[r2SCAN meta-GGA] Ruddlesden-Popper Ca₄O₁₀Ti₃, (0 1 0) facet, terminated by 3 O, with 2 Ca beneath, from the bulk band edges: ionization potential (IP) = 6.59 eV
[r2SCAN+rVV10 with HSE06 band edges] Ge₃Se₂Te (P3m1), antisite tellurium on the selenium sublattice, site 1b at 1/3 2/3 0.8, in the growth that favours it most: defect formation energy at the valence band maximum (q = 0) = 0.13 eV
[r2SCAN meta-GGA] Cs₂LiO₄V (Cmc2₁), (1 1 0) facet, Cs-terminated, with O and O beneath, from the bulk band edges: electron affinity = 0.59 eV
[r2SCAN+rVV10] C₂₄H₂₄Cl₆Cu₂N₄O₈ (P-1), (0 0 1) facet, terminated by a half-occupied layer of H, with H, C (out of CH), OH, C, CuO₂H₂ (out of CuO₂H₃) and O beneath, from the bulk band edges: electron affinity = 4.10 eV
[r2SCAN with HSE06 band edges] RuSSb (P2₁/c), antimony vacancy: (0/-) level relative to the valence band maximum = 0.55 eV, (0/-) level's depth below the conduction band minimum = 0.99 eV, (-/2-) level relative to the valence band maximum = 1.07 eV, (-/2-) level's depth below the conduction band minimum = 0.47 eV
[r2SCAN meta-GGA] Cr3C (Pnma), dilute Al solute (remark: it replaces Cr; with a chemical potential of 0.0 eV for the replaced atom): dissolution energy from the elemental solute = -0.05 eV
[r2SCAN meta-GGA] HoMnSi (Pnma), (1 0 0) facet, Si-terminated, with Mn beneath: direction-averaged surface stress (tensile positive) = 0.3 N/m
[r2SCAN+rVV10] mitrofanovite Pt₃Te₄, neutral platinum vacancy, site 6c at 0 0 0.15, Pt-rich: formation enthalpy = 2.17 eV
[r2SCAN meta-GGA] Cr₀.₇₅W₀.₂₅ (Im-3m), randomly substituted solid solution: E_form = 0.13 eV/atom
[r2SCAN with HSE06 band edges] Ba2LaNbO6 (C2/m), K on Ba's site, in the growth that favours it most (remark: further charges may be stable): defect formation energy at the valence band maximum (q = +1) = 0.29 eV, defect formation energy at the valence band maximum (q = -1) = 2.20 eV
[r2SCAN+rVV10 with HSE06 band edges] MgSe₂Zn (P-4m2), zinc vacancy: number of unpaired spins in charge state -1 = 1, number of unpaired spins in charge state -2 = 0.00
[r2SCAN+rVV10 with HSE06 band edges] 3R-MoTe2 (R3m), interstitial Te (remark: further charges may be stable): (2+/0) level relative to the valence band maximum = 0.17 eV, (2+/0) level's depth below the conduction band minimum = 1.07 eV, (0/-) level relative to the valence band maximum = 1.09 eV, (0/-) level's depth below the conduction band minimum = 0.15 eV